Computed values

Compound & Space group & System & Method & Specific surface energy [J m-2] \\
\hline
PaMnRu2 & R-3m & (10-14) surface & DFT (r2SCAN) & 1.7 \\